First-principles data

Compound, Space group, Functional, Longest Se bond length in the first coordination shell [Å]
Cu₂SeBr₂, Pmmm, r²SCAN+D3(BJ), 2.357